formula & symmetry & functional & remark & result \\
\hline
PbSn$_{4}$ & I-4m2, tetragonal & r2SCAN & doubtful: it includes the strain energy of another functional's geometry & formation energy per atom 0.1 eV atom⁻¹ \\
B$_{3}$AlP$_{4}$ & P-4m2, tetragonal & PBEsol & - & Θ$_{D}$ (elastic) 843.0 K \\